Crystal & System & Method & Remark & Result \\
\hline
low-density a-InGaZnO$_4$ (ρ = 4.75 g/cm³) & In atom (bonded to 5 O; 3.55 Å from the defect) at an O vacancy (charge 0; the missing O was bonded to 2 In, 1 Ga and 1 Zn; nearest metals Zn at 1.8 Å, Ga at 1.9 Å, In at 2.6 Å, In at 2.6 Å and Ga at 3.3 Å) & LAK on r2SCAN geometries & such values missed their lab check, which had only other elements; a learned potential made the glass & indium-115 quadrupolar coupling C_Q 97 MHz \\
As dangling bond (backed by one As, one Ga and one In) with added OH near the interface of Al2O3 on As-terminated In0.5Ga0.5As(001) & 0.9 Å below the upper Al$_2$O$_3$/As-terminated In$_{0.5}$Ga$_{0.5}$As(001) interface (interface 1), in the In$_{0.5}$Ga$_{0.5}$As & HSE06 & one site in one model; the passivant also bonds to other atoms & total spin magnetization in charge state 0 0.00 μB \\
a-Al$_2$O$_3$ (7.2 OH/nm²) & reaction O-H* + Ru(EtCp)2 → O-Ru(EtCp)* + EtCpH (Ru(EtCp)2 = bis(ethylcyclopentadienyl)ruthenium) at a full inhibitor layer of (dimethylamino)trimethylsilane (bound by SiMe3(NMe2) + H* → SiC3H9* + C2H7N; 2.7 per nm²), lateral cell area 1.11 nm², under 10 Pa of gas & transition-state theory on HSE06-D3(BJ)//r2SCAN+rVV10 & not checked against measurements; a higher saddle may lie on the way; from a constrained structure, not a true saddle; one patch of a glass that a learned potential made; the slab has a lower form; with estimated vibrations & Arrhenius activation energy referenced to the adsorbed state at 250 °C 3.84 eV; log10 of the first-order rate constant for reaction of the adsorbed species, in s⁻¹, at 250 °C -25.1; log10 of the reactive uptake coefficient at 250 °C -36.3 \\
lone Ru ad-atom on W(110) & prior to any reaction with the substrate & PBEsol & the same calculation in r2SCAN+rVV10 missed its lab check & adsorption energy relative to the isolated gas-phase atom (positive = exothermic) 7.53 eV \\
gaseous Sn(SH) & name: (sulfanyl)tin & ωB97M-V//ωB97X-D3(BJ) & not checked against measurements & IP_vert 7.05 eV; adiabatic ionization energy (AIE) 7.01 eV; vertical electron affinity (VEA) 0.96 eV; adiabatic electron affinity (AEA) 1.11 eV; E(neutral) − E(anion) at the anion's equilibrium geometry 1.18 eV \\
O vacancy holding two H in amorphous In-Zn oxide (In:Zn = 5:1) & - & HSE06 (relaxed in HSE06) & a learned potential made the glass; not checked against measurements; the RPA puts such levels lower in energy & SD of the (+2/0) CTL over sites 0.18 eV \\
gas-phase reaction As(NCO)$_3$⁻ → As(NCO)$_2$ + NCO⁻ & - & ωB97M-V//ωB97X-D3(BJ) & not checked against measurements & ΔE of dissociation at 0 K 1.40 eV \\
wurtzite Al$_{0.67}$Sc$_{0.33}$N(0001) film sandwiched between Ti-terminated TiN(111) electrodes under short-circuit conditions & 8 cation planes thick, ordered alloy with zigzag chains of the rarer cation, rock-salt TiN strained to fit the film, abrupt single-domain model, with 1/3 N removed for each outermost cation at its top interface, polarized toward the top interface, planes counted from the interface that the polarization points away from & r2SCAN+rVV10 & not checked against measurements; the electrode is strained by up to 5.6% & DOS(E$_F$) of cation plane 7 0.016 per eV per cation; DOS(E$_F$) of cation plane 8 0.037 per eV per cation \\
elemental silicon & point defect Ca$_{i}$, net spin moment: 0 μB for charge +2, 1 μB for charge +1 & DD-r2SCAN & from an extrapolated curve; such barriers missed their lab check, and real ones can be far lower & classical e⁻ capture barrier (CCD curve crossing, q$_{initial}$ = +2) 1.06 eV \\
O diffusion along the Σ9 (221)[1$\bar{1}$0] STGB in fcc Rh & - & r2SCAN & this method missed its lab check & Q = E$_f$ + E$_m$ along [1$\bar{1}$0] (E$_f$ = 0 if no defect must form) 0.19 eV; Q = E$_f$ + E$_m$ along [11$\bar{4}$] (E$_f$ = 0 if no defect must form) 1.53 eV; minimum activation energy over directions, referenced to bulk diffusion -1.34 eV; difference between grain-boundary and bulk activation energies plus segregation energy (lowest-barrier direction) -2.32 eV \\
amorphous oxide of In and Zn in the atomic ratio 1:3 & In atom (bonded to 6 O; 2.79 Å from the defect) at interstitial H (charge -1; as H on metal; nearest metals Zn at 1.6 Å, Zn at 1.7 Å, In at 2.7 Å, Zn at 2.7 Å and In at 2.8 Å) & r2SCAN & not checked against measurements; a learned potential made the glass; usually not the lowest form at this charge; without the cell's charged background, about 0.2 eV higher per unit of positive charge; with the core hole its sign may differ & ΔE$_B$(In 1s, initial state) with respect to the pristine-film In average 0.06 eV; initial-state chemical shift of the In 1s XPS binding energy from the same atom's defect-free value 0.20 eV \\
2×1-reconstructed silicon (001) surface passivated with hydrogen & reaction GeH3SiH3(g) + H* → GeH3* + SiH4(g) (exchange with a surface group; the molecule's Ge atom gives one of its own H atoms to the leaving group, and takes the surface's) at a surface Ge atom next to Ge, 2.36 nm² surface cell & transition-state theory on HSE06-D3(BJ)//r2SCAN+rVV10 & not checked against measurements & base-10 log of the elementary-step rate constant, in s⁻¹, from the adsorbed initial state at 800 °C 5.8; base-10 log of the elementary-step rate constant, in s⁻¹, from the adsorbed initial state at 1000 °C 7.0 \\
amorphous indium gallium zinc oxide with an atomic ratio of In:Ga:Zn = 2:1:1 & In atom (bonded to 5 O; 2.87 Å from the defect) at an O vacancy holding two H (charge 0; as two H on metals; the missing O was bonded to 1 In, 1 Ga and 1 Zn; nearest metals Zn at 1.5 Å, Ga at 2.0 Å, In at 2.2 Å, Ga at 2.8 Å and Zn at 3.7 Å) & LAK on r2SCAN geometries & such values missed their lab check, which had only other elements; a learned potential made the glass & indium-115 quadrupolar coupling C_Q 312 MHz \\
amorphous HfO2 with 6.7 OH per nm² & reaction O-H* + Hf(MeCp)2Me2 → O-Hf(MeCp)Me2* + MeCpH (Hf(MeCp)2Me2 = dimethylbis(methylcyclopentadienyl)hafnium) at a full inhibitor layer of butanethiol (bound by BuSH + OH* → C4H9S* + H2O; 3.3 per nm²), 1.19 nm² cell & r2SCAN+rVV10 & a surface atom is drawn up, over an unknown barrier; an unconfirmed saddle; one patch of a glass that a learned potential made & reacting H-C distance at the transition state 1.20 Å; reacting Hf-O distance at the transition state 2.16 Å; reacting O-H distance at the transition state 1.50 Å; d(Hf–C)_TS, shortest of 5 reacting pairs 2.77 Å; maximum reacting Hf-C separation at the transition state among 5 2.85 Å \\
the 180° domain wall on (100) in polar orthorhombic (Pca21) ZrO2 & with the tetragonal pattern reversed and the polar layers in register, at -1% biaxial strain across the polar axis & r2SCAN+rVV10 & not checked against measurements & DW energy 190 mJ/m²; barrier for the whole wall to move one step with oxygen crossing the cation plane 30.0 mJ/m²; field that removes the barrier for the whole wall to move at 0 K (with oxygen crossing the cation plane) 3.2 MV/cm; ΔP$_{wall}$, oxygen crossing the cation plane 130.8 μC/cm²; dilatation normal to the domain wall -5 pm \\
molybdenum & Va$_{Mo}$-Ru$_{Mo}$ associate, lowest-energy state along the hop path & r2SCAN & a rival form or path lies close; the same calculation in PBEsol missed its lab check & defect relaxation volume -7.7 Å^3 \\